crystal, case, method, remark, lower limit of log10 of the uptake rate on TiN(100) over that on Si3N4 (150 °C), lower limit of log10 of the uptake rate on TiN(100) over that on Si3N4 (250 °C), lower limit of log10 of the uptake rate on TiN(100) over that on Si3N4 (350 °C), upper limit of log10 of the uptake rate on TiN(100) over that on Si3N4 (150 °C), upper limit of log10 of the uptake rate on TiN(100) over that on Si3N4 (250 °C), upper limit of log10 of the uptake rate on TiN(100) over that on Si3N4 (350 °C)
bare TiN(100) substrate compared with an amorphous Si₃N₄ substrate exposing 4.3 NH₂ and 4.3 NH sites per nm², "initial uptake of bis(cyclopentadienyl)ruthenium after the inhibitor bis(dimethylamino)dimethylsilane (100 Pa; a layer with a one-molecule gap in each cell wherever it stays), precursor supplied at 10 Pa", transition-state theory on rev-vdW-DF2//r²SCAN+rVV10 (no better than guessing on published processes), "this method missed its lab check on sticking probabilities; first steps on ideal surfaces, not a film's selectivity; one patch of a glass that a learned potential made; the limits are for a further step that takes 1 s or no time; the slab has a lower form; this approach missed its lab check on selectivity; uptake on TiN(100) is rough", 11.9, 9.8, 8.4, 16.9, 13.9, 11.8